## hydrogenated amorphous silicon nitride (a-SiN:H, 20 at.% H, Si44N62H26 supercell), one He atom
PBE0-D3(BJ) on r2SCAN+rVV10 geometries results
remark: not checked against measurements; the glass is a bond-switching model
energy barrier for permeation from the gas phase to the highest saddle point on the most favourable path through the glass, median across 5 simulation cells: 0.65 eV
diffusion energy barrier ΔE_diff (top of the easiest pathway through the glass, with the lowest-energy site as zero), median value for 5 cells: 0.61 eV

## H transfer to the surface, SiH3OC(CH3)(CHC(CH3)(O))* → SiH2OC(CH3)(CHC(CH3)(O))* + H*, on Si-terminated NiSi2(111)
optB88-vdW//rev-vdW-DF2 results
remark: not checked against measurements; a lower, chelated state may have been missed
surface reaction energy ΔE, each adsorbate in its own cell: -0.56 eV

## CH3C(C)C(CH)(CH3)O adsorbed on Ru(0001)
rev-vdW-DF2 results
shortest C-Ru distance (adsorbate C, surface Ru): 2.00 Å
shortest O-Ru distance (adsorbate O, surface Ru): 2.04 Å
length of the longest C-C bond within the adsorbed species: 1.56 Å
length of the C–O bond in the adsorbed state: 1.49 Å

## gaseous GeHI2⁻, singlet, anion of: diiodogermyl radical
ωB97X-D3(BJ) results
harmonic frequency 1 of 6 (lowest to highest): 60 cm⁻¹
harmonic frequency 2 of 6 (lowest to highest): 194 cm⁻¹
harmonic frequency 3 of 6 (lowest to highest): 203 cm⁻¹
harmonic frequency 4 of 6 (lowest to highest): 618 cm⁻¹
harmonic frequency 5 of 6 (lowest to highest): 655 cm⁻¹
harmonic frequency 6 of 6 (lowest to highest): 1888 cm⁻¹

## fluorine-terminated m-ZrO2(-111) with a F surface density of 18.0 nm⁻², reaction Zr(NMe2)3* + F* + HNMe2(g) → Zr(NMe2)4* + HF(g) at a top Zr atom (originally bonded to already come out onto the surface, 6.4 Å from its site, and has 6 F), in a rebuilt form of the surface, 1.33 nm² cell
rev-vdW-DF2//r2SCAN+rVV10 results
remark: not checked against measurements; a state may be metastable; includes a rearrangement of the surface; the surface has many rebuilt forms, and lower ones may exist; the surface is metastable, as it has a lower form
reaction energy of the ligand uptake step: 0.87 eV

## sigma-9 symmetric tilt boundary in face-centred cubic copper ((221) plane, [1-10] rotation axis)
r2SCAN + Landauer transport results
remark: this method missed its lab check
AR: 0.248 fΩ m²
average reflection probability R: 22.1 %
area-normalised Landauer conductance, G/A: 0.8884 ×10¹⁵ S/m²

## (001)-oriented Si with an otherwise H-saturated 2×1 surface reconstruction, reaction SiF4(g) → SiF3* + F* (dissociative adsorption) at the two atoms of one dimer (bare Si and bare Si), 2.36 nm² cell
transition-state theory on r2SCAN+rVV10 results
remark: this method missed its lab check on barriers
log10 of the number of barrier crossings per second per free site from the gas at 1 Torr and 400 °C: 1.4
log10 of the number of barrier crossings per second per free site from the gas at 1 Torr and 600 °C: 1.7
log10 of the number of barrier crossings per second per free site from the gas at 1 Torr and 800 °C: 1.9
log10 of the number of barrier crossings per second per free site from the gas at 1 Torr and 1000 °C: 2.0
log10 of the rate constant (s⁻¹) for reaction from the adsorbed state at 400 °C: 9.7
log10 of the rate constant (s⁻¹) for reaction from the adsorbed state at 600 °C: 10.2

## an extra Na atom in amorphous Na2Si2O5, Fermi level at mid-gap
HSE06 on r2SCAN geometries results
remark: not checked against measurements; a learned potential made the glass
preferred charge state: 1 e

## Mo4 cluster adsorbed on the bare TiN(111) surface with Ti termination, unreacted with the surface
RPBE results
remark: the same calculation in r2SCAN+rVV10 missed its lab check; the program warned about an electronic state; the slab's magnetism may be an artefact
energy of the heaped or upright form less the flat-lying form: 1.16 eV

## gas-phase ion-pair formation e⁻ + guan → (CH3)2NCNCH(CH3)2⁺ + NiPr⁻ + e⁻, parent molecule: the neutral radical of the N,N'-diisopropyl-2-dimethylamidoguanidinato ligand
B2GP-PLYP-D3(BJ)//ωB97X-D3(BJ) results
remark: not checked against measurements
minimum energy thermochemically required for the reaction at 0 K: 8.17 eV

## protolytic cleavage of a ligand from TaCl5 by CH3CH(CH3)OH yielding Ta(CH3CH(CH3)O)Cl4 and HCl in the gas phase
transition-state theory with Eckart tunneling on r2SCAN-D4//ωB97X-D3(BJ) results
remark: the same calculation in ωB97M-V missed its lab check on rates; overstated, as the saddle lies below the reactants
log10(k_∞/cm³ molecule⁻¹ s⁻¹) at 100 °C: -12.0
log10(k_∞/cm³ molecule⁻¹ s⁻¹) at 200 °C: -12.7
log10(k_∞/cm³ molecule⁻¹ s⁻¹) at 300 °C: -13.1
log10(k_∞/cm³ molecule⁻¹ s⁻¹) at 400 °C: -13.3

## gas-phase reaction SnF4(NH2Me) → SnF4 + MeNH2
PBE0-D3(BJ) results
remark: not checked against measurements
bond dissociation enthalpy at 298 K: 128.8 kJ/mol
ΔS_rxn at 298 K and 1 bar: 149 J/(mol K)

## cyclic C(CHCH2)CHCHCHCH adsorbed on the Mo(110) surface
r2SCAN+rVV10//rev-vdW-DF2 results
remark: the same calculation in rev-vdW-DF2 missed its lab check
formation energy relative to CH4(g) and H2(g): 5.16 eV

## amorphous indium gallium oxide with an atomic In:Ga ratio of 3:1, O atom (bonded to 3 In and 1 Ga at 1.98 to 2.25 Å), defect-free, quenched sample 3
r2SCAN with semicore states results
remark: such values missed their lab check; a learned potential made the glass
¹⁷O quadrupole coupling constant (C_Q): -2.48 MHz

## Si-doped wurtzite Al0.67Sc0.33N with Si on 6.25% of cation sites and charge-compensating vacancies on 2.08% of cation sites, stress-free, one quasi-random Al28Sc16Si3N48 cell, single domain
r2SCAN+rVV10 results
remark: this method missed its lab check
piezo coefficient d33: 20.6 pm/V
piezo coefficient d31: -7.2 pm/V
piezo coefficient d15: -3.4 pm/V
effective d33,f of a film clamped by its substrate, along c: 11.78 pm/V

## monoclinic SrPd2Bi2 (No. 11), r2SCAN structure, axes b < a < c
r2SCAN + Boltzmann transport with a constant mean free path results
remark: this method missed its lab check; without dispersion, so weakly bound layers or chains may lie too far apart; a component's sign depends on the scattering that is assumed; so anisotropic that a polycrystal's value can lie far from the mean
ordinary ⟨R_H⟩ (295 K, B → 0, orientation average): 2.14 ×10⁻¹⁰ m³/C

## Ti5Si3 (P63/mcm), Ag on Ti's site, the lowest of the inequivalent sites, rich limits set by the pure elements or spontaneous vacancies, ignoring other compounds
PBEsol on r2SCAN geometries results
remark: not checked against measurements
heat of solution of bulk silver at the Ti-rich limit: 1.79 eV
heat of solution of bulk silver at the Si-rich limit: 0.45 eV

## amorphous multicomponent oxide with In, Ga and Zn cations in a mole ratio of 1:1:4, O atom (bonded to 1 In, 1 Ga and 1 Zn; 2.81 Å from the defect) at an O vacancy holding one H (charge -1; as H on metal; the missing O was bonded to 2 Ga and 1 Zn; nearest metals Ga at 1.8 Å, Zn at 1.9 Å, Ga at 2.7 Å, Ga at 3.1 Å and Ga at 3.4 Å)
LAK on r2SCAN geometries results
remark: such values missed their lab check; a learned potential made the glass; it may ionize in a larger cell; metals trap two of the electrons, and in HSE06 such forms are almost never as stable as charge +1
¹⁷O quadrupole coupling constant (C_Q): -2.85 MHz

## electron ionization of gaseous Sc(SH)3 with neutral loss of Sc(SH)2 to leave SH⁺ and 2 free electrons
PBE0-D3(BJ)//ωB97X-D3(BJ) results
remark: not checked against measurements
minimum energy thermochemically required for the reaction at 0 K: 14.27 eV

## neutral S atom interacting with a neutral Sc atom in vacuum, lowest electronic state found, head-on collision, by centre-of-mass energy
scalar-relativistic r2SCAN results
remark: not checked against measurements
internuclear separation at closest approach for E = 1 eV: 1.607 Å
internuclear separation at closest approach for E = 3 eV: 1.553 Å
internuclear separation at closest approach for E = 10 eV: 1.420 Å
internuclear separation at closest approach for E = 30 eV: 1.203 Å
internuclear separation at closest approach for E = 100 eV: 0.938 Å
internuclear separation at closest approach for E = 300 eV: 0.700 Å

## clean hexagonal La2O3(0001), surface O atom (bonded to 4 La; 1.0 Å below the adsorbate-free surface's top heavy atom) beside the adsorbed product of the step Hf(NMe2)4 → Hf(NMe2)3* + NMe2*, coverage 0.83 per nm²
r2SCAN on r2SCAN+rVV10 geometries results
remark: the product may have lower forms
Bader atomic charge q(O) in the electronic ground state: -1.35 e

## gas-phase protolysis Mo(CH2CHCH2)Cp(CO)2 + HI → MoCpI(CO)2 + CH3CHCH2
ωB97X-D3(BJ) results
Δ_rS(298 K, 1 bar): 54.1 J/(mol K)
ZPE contribution to the enthalpy of reaction: 6.8 kJ/mol

## a-InGaZnO4 (low density, 5.53 g/cc), In atom (neighbours O at 2.14, 2.16, 2.18, 2.22 and 2.31 Å; nearest metal Ga at 3.11 Å; 2.08 Å from the defect) at an O vacancy (charge +1; the missing O was bonded to 2 In and 1 Zn; nearest metals In at 2.1 Å, In at 2.1 Å, Zn at 2.7 Å, Zn at 3.6 Å and Zn at 3.7 Å)
r²SCAN results
remark: a learned potential made the glass; it may ionize in a larger cell; this form is never the stable one in HSE06
s-like net spin within the atom's PAW radius: 0.051 electrons
p contribution to the atom's net spin in its projector augmented-wave (PAW) sphere: 0.033 electrons
net spin of d character in the atom's projector augmented-wave sphere: 0.006 electrons

## CH3CH(CH3)C(CH3)CH3 adsorbate on Ru/Si-terminated RuSi(110) in the CsCl structure
rev-vdW-DF2 results
remark: this method missed its lab check
formation energy relative to CH4(g) and H2(g): 3.48 eV